Calculated properties

We ran r²SCAN on orthorhombic GeNiPb [Cmcm, #63] and found that its formation energy is -0.10 eV per atom.